Calculated properties

compound & space group & system & theory & remark & result \\
\hline
K6O7Si2 & P21/c, #14 & Al-on-Si substitution, under the most favorable growth conditions for the defect & r²SCAN with HSE06 band edges & further charges may be stable & formation energy with Fermi level at valence band top (charge +1) 1.07 eV; formation energy with Fermi level at valence band top (charge 0) 0.44 eV; formation energy with Fermi level at valence band top (charge -1) 2.74 eV \\
O6RhSr4 & R-3c, #167 & - & r2SCAN & - & volume 14.7 Å³ per atom \\
F4H2Sn & Cc, #9 & - & r²SCAN+rVV10 & - & energy of formation -1.97 eV per atom \\
Ca4GeN4 & P21/c, #14 & H interstitial defect & r²SCAN with HSE06 band edges & - & transition level above valence band (+1/-1) 1.68 eV; transition level below conduction band (+1/-1) 0.78 eV \\